Task: estimate the evGW0 from r²SCAN result for Ti<sub>2</sub>Pt<sub>2</sub>PbSn in P-4m2, tetragonal.
Answer: minimum direct band gap (evGW0) 0.98 eV

Task: estimate the evGW0 from r²SCAN result for potassium hexafluorogermanate (K<sub>2</sub>GeF<sub>6</sub>) in P-3m1, trigonal.
Answer: minimum direct band gap (evGW0) 12.21 eV

Q: What does evGW0 from r²SCAN give for InAl<sub>3</sub>P<sub>4</sub> in I-42m, tetragonal?
A: The minimum direct band gap (evGW0) is 2.77 eV.

Q: What does evGW0 from r²SCAN give for Sb<sub>4</sub>TeSe<sub>5</sub> in C2/m, monoclinic?
A: The minimum direct band gap (evGW0) is 0.39 eV.

Task: estimate the evGW0 from r²SCAN result for Be<sub>2</sub>GaPN<sub>4</sub> in Pmn2<sub>1</sub>, orthorhombic.
Answer: minimum direct band gap (evGW0) 7.22 eV

Q: What does evGW0 from r²SCAN give for La6Zn2O6Te2Se3 in Imm2?
A: The minimum direct band gap (evGW0) is 3.36 eV.

Task: estimate the evGW0 from r²SCAN result for Mg<sub>2</sub>SeS in R-3m, rhombohedral.
Answer: minimum direct band gap (evGW0) 4.76 eV

Q: What does evGW0 from r²SCAN give for MgAl2SnP4 in I-4?
A: The minimum direct band gap (evGW0) is 2.58 eV.